gallium arsenate (GaAsO4) (space group Pna21, no. 33) / DFT-r2SCAN / bulk modulus B0 6 GPa
N8P4PbSn (space group Pc, no. 7) / r²SCAN+rVV10 / bulk modulus B0 107 GPa
BrMgNa2Sb (space group P-3m1, no. 164) / optB86b-vdW / calculated density 3.19 g/cm^3 / decomposition energy (negative if stable) 84 meV per atom
Al4B6O15 (space group P21) / r²SCAN+rVV10 / volume per atom 9.0 Å3/atom
RhW (space group Pmma, no. 51) / DFT-PBEsol / calculated density 16.49 g/cm^3 / decomposition energy (negative if stable) 27 meV per atom / N(EF) 0.69 per eV per atom
LiMg2Ni (space group Fm-3m, no. 225) / DFT-r2SCAN / magnetization M 0.00 μB per atom
Au2B4TaTi2 (space group P21/m, no. 11) / DFT-r2SCAN / formation energy from the elements -0.76 eV/atom
LiF (space group Pnma) / DFT-r2SCAN / calculated density 2.52 g/cm^3 / decomposition energy (negative if stable) 66 meV per atom / E_coh 4.33 eV/atom; vs experiment: LiF (Fm-3m): density 2.635 g/cm³ (298 K), cohesive energy 199 kcal/mol
C4Hf6Tl3 (space group P-6m2, no. 187) / DFT-r2SCAN / G 89 GPa / elastic modulus 220 GPa
Se3ThZn (space group Cmcm, no. 63), neutral Se-site vacancy / DFT-r2SCAN / total magnetic moment difference (cell with one vacancy minus perfect cell) 0.00 μ_B
CsSc4Se4S2 (space group P2/m) / DFT-r2SCAN / volume per atom 26.8 Å3/atom
NaSbTe2 (space group R-3m, no. 166) / r²SCAN+rVV10 / formation energy from the elements -0.54 eV/atom
Au5CuPt12 (space group P31m, no. 157) / DFT-r2SCAN / calculated density 19.94 g/cm^3 / decomposition energy (negative if stable) 39 meV per atom / E_coh 4.95 eV/atom / N(EF) 1.11 per eV per atom
B2CaFe3 (space group P6/mmm, no. 191) / r²SCAN, with faces that a learned potential relaxed and DFT didn't / energy of formation of a 5 nm nanocrystal based on surface slabs optimised with an ML potential instead of DFT 0.055 eV/atom
Ca16HgO48Ti15 (space group P-1, no. 2) / r²SCANh / volume per atom 11.2 Å3/atom
RbKHf6Ti9C12O6 (space group P-31m) / DFT-r2SCAN / magnetization M 0.00 μB per atom
RuSn14Te13 (space group R-3, no. 148) / DFT-PBEsol / magnetization M 0.00 μB per atom
Co6Pt2Si (space group Cmcm, no. 63), (310)-oriented surface / DFT-r2SCAN / surface energy γ 1.91 J/m^2
LuNiSn (space group Pnma, no. 62), (101)-oriented surface, spin polarization neglected / DFT-r2SCAN / surface energy γ 1.26 J/m^2
HfIn4S6Se2 (space group R3m, no. 160) / r²SCAN+rVV10 / formation energy from the elements -0.95 eV/atom
Mn8Co6Si4Bi5 (space group Cmmm) / DFT-r2SCAN / G 35 GPa / elastic modulus 90 GPa
ε-iron monosilicide / DFT-r2SCAN / calculated density 6.35 g/cm^3 / E_coh 4.94 eV/atom / N(EF) 0.328 per eV per atom; vs experiment: density 6.16 g/cm³ (X-ray)
Ba4Cs2CuGe4Si25Zn4 (space group P1, no. 1) / DFT-r2SCAN / volume per atom 21.7 Å3/atom
LuIr2Ge2 (space group P4/nmm) / DFT-r2SCAN / magnetization M 0.00 μB per atom